Calculated properties

Formula & Space group & Functional & Result \\
\hline
ZrICl$_2$ & #63 & r²SCAN+rVV10 & electron DOS mass m$_{de}$ 2.6 m_e; conduction band effective density of states N$_c$ at 300 K 1e+20 cm^-3; CB1–CB2 separation within the CBM spin channel 0.13 eV; effective mass of a hole (m*$_h$) 0.18 m_e; valence-band density-of-states effective mass 3.4 m_e; effective DOS N$_v$ (T = 300 K) 1.6e+20 cm^-3 \\
NbP3O9 & Cc & r2SCAN & electron DOS mass m$_{de}$ 9.3 m_e; conduction band effective density of states N$_c$ at 300 K 7.1e+20 cm^-3; CB1–CB2 separation within the CBM spin channel 0.00 eV; energy offset to the CBM of the other spin channel 0.92 eV; effective mass of a hole (m*$_h$) 9.5 m_e; valence-band density-of-states effective mass 4.5 m_e \\
Ba$_2$CeThO$_6$ & #14 & r2SCAN & electron DOS mass m$_{de}$ 48 m_e; conduction band effective density of states N$_c$ at 300 K 8.4e+21 cm^-3; gap to the next-higher conduction band 0.00 eV; effective mass of a hole (m*$_h$) 1.6 m_e; valence-band density-of-states effective mass 2.0 m_e; effective DOS N$_v$ (T = 300 K) 7e+19 cm^-3 \\
HfAs2O7 & C2/c & r2SCAN & electron DOS mass m$_{de}$ 0.54 m_e; conduction band effective density of states N$_c$ at 300 K 9.8e+18 cm^-3; gap to the next-higher conduction band 0.78 eV; effective mass of a hole (m*$_h$) 4.6 m_e; valence-band density-of-states effective mass 6.0 m_e; effective DOS N$_v$ (T = 300 K) 3.7e+20 cm^-3 \\
KBaSbO$_4$ & #107 & r2SCAN & electron DOS mass m$_{de}$ 0.56 m_e; conduction band effective density of states N$_c$ at 300 K 1.1e+19 cm^-3; gap to the next-higher conduction band 2.31 eV; effective mass of a hole (m*$_h$) 3.4 m_e; valence-band density-of-states effective mass 5.0 m_e; effective DOS N$_v$ (T = 300 K) 2.8e+20 cm^-3 \\
LaFe$_2$SnO$_6$ & #1 & r²SCAN+U & electron DOS mass m$_{de}$ 0.92 m_e; conduction band effective density of states N$_c$ at 300 K 2.2e+19 cm^-3; CB1–CB2 separation within the CBM spin channel 0.41 eV; energy offset to the CBM of the other spin channel 0.71 eV; effective mass of a hole (m*$_h$) 13 m_e; valence-band density-of-states effective mass 8.1 m_e \\
C$_{18}$H$_{36}$Cl$_4$N$_8$O$_6$Pt & #2 & r²SCAN+rVV10 & electron DOS mass m$_{de}$ 14 m_e; conduction band effective density of states N$_c$ at 300 K 1.3e+21 cm^-3; gap to the next-higher conduction band 0.76 eV; effective mass of a hole (m*$_h$) 11 m_e; valence-band density-of-states effective mass 8.1 m_e; effective DOS N$_v$ (T = 300 K) 5.7e+20 cm^-3 \\
alpha-Gd$_2$Mo$_3$O$_{12}$ & - & r2SCAN & electron DOS mass m$_{de}$ 2.5 m_e; conduction band effective density of states N$_c$ at 300 K 9.9e+19 cm^-3; CB1–CB2 separation within the CBM spin channel 0.00 eV; energy offset to the CBM of the other spin channel 0.05 eV; effective mass of a hole (m*$_h$) 9.8 m_e; valence-band density-of-states effective mass 13 m_e \\
C$_2$H$_5$Cu$_2$N$_5$O$_5$S & #14 & r²SCAN+rVV10 & electron DOS mass m$_{de}$ 9.6 m_e; conduction band effective density of states N$_c$ at 300 K 7.5e+20 cm^-3; CB1–CB2 separation within the CBM spin channel 0.00 eV; effective mass of a hole (m*$_h$) 15 m_e; valence-band density-of-states effective mass 13 m_e; effective DOS N$_v$ (T = 300 K) 1.1e+21 cm^-3 \\
RbBaCrO4 & Pnma & r²SCAN+U & electron DOS mass m$_{de}$ 3.7 m_e; conduction band effective density of states N$_c$ at 300 K 1.8e+20 cm^-3; CB1–CB2 separation within the CBM spin channel 0.00 eV; energy offset to the CBM of the other spin channel 0.85 eV; effective mass of a hole (m*$_h$) 4.0 m_e; valence-band density-of-states effective mass 2.6 m_e \\
Li2PuSbSe4 & P2/m & r2SCAN & electron DOS mass m$_{de}$ 9.4 m_e; conduction band effective density of states N$_c$ at 300 K 7.2e+20 cm^-3; CB1–CB2 separation within the CBM spin channel 0.01 eV; effective mass of a hole (m*$_h$) 0.55 m_e; valence-band density-of-states effective mass 0.60 m_e; effective DOS N$_v$ (T = 300 K) 1.2e+19 cm^-3 \\
TlMgNpCl$_6$ & #163 & r²SCAN+rVV10 & electron DOS mass m$_{de}$ 30 m_e; conduction band effective density of states N$_c$ at 300 K 4.2e+21 cm^-3; CB1–CB2 separation within the CBM spin channel 0.00 eV; valence-band density-of-states effective mass 24 m_e; effective DOS N$_v$ (T = 300 K) 3e+21 cm^-3; splitting between the top valence band and the next same-spin band 0.00 eV \\